First-principles data

| formula | space group | theory | average DOS within approximately ±0.4 eV of the Fermi level [states/eV per atom] |
|---|---|---|---|
| AlCo3Nb2 | P6_3/mmc | HSEsol | 0.844 |